Calculated properties

Al2PSb [P3m1], -1% uniaxial strain along [11-20] by PET-OMAD-S+D3(BJ) (machine-learned potential) => volume 23.6 Å^3/atom